DFT results

HSE06 predicts that a (101) surface slab of Hf₃Zn₂In (thickness ≈ 12 Å, indexed as {301} in the underlying tetragonal cell) has a density of states within about 0.2 eV of the Fermi level of 0.763 states/eV per atom.
LDA predicts that the (001) facet of aluminium (P4₁32) (5.2 Å thick) has a density of states within about 0.2 eV of the Fermi level of 0.414 states/eV per atom.
LDA gives the (100) surface of Ag7Al (I4/mmm) (8.1 Å film) a density of states within about 0.2 eV of the Fermi level of 0.353 states/eV per atom.
PBEsol gives the (001) facet of MgHf₅Ir₆ (Immm) (19.6 Å thick) a density of states within about 0.2 eV of the Fermi level of 0.618 states/eV per atom.
SOGGA gives the (0001) facet of Pd₃Ag (P6₃/mmc) (9.1 Å thick) a density of states within about 0.2 eV of the Fermi level of 1.278 states/eV per atom.
PBEsol predicts that the (100) facet of SrAu₄ZnIn (I4̄m2) (10.6 Å thick) (remark: doubtful) has a density of states within about 0.2 eV of the Fermi level of 0.293 states/eV per atom.
r2SCAN+SOC predicts that AgCu₄ (P4/mmm) has a density of states within about 0.2 eV of the Fermi level of 0.291 states/eV per atom.
r2SCAN+SOC gives the (101) facet of bct elemental tin (I4/mmm) (12.8 Å thick) a density of states within about 0.2 eV of the Fermi level of 0.564 states/eV per atom.
BLYP gives a (110) film of Ti2TaIr (about 9 Å thick, with Rh for the outermost Ir) a density of states within about 0.2 eV of the Fermi level of 1.022 states/eV per atom.
PBEsol predicts that a (0001) film of CaY3 (about 11 Å thick ({0001} on the underlying hexagonal axes)) has a density of states within about 0.2 eV of the Fermi level of 2.621 states/eV per atom.
WC predicts that the (010) facet of NbW (Cmmm) (9.1 Å thick) has a density of states within about 0.2 eV of the Fermi level of 0.866 states/eV per atom.
HSE06 predicts that the (101̄0) facet of Sc₃FeIn₃Ge₂ (P6̄2m) (18.3 Å thick) has a density of states within about 0.2 eV of the Fermi level of 0.300 states/eV per atom.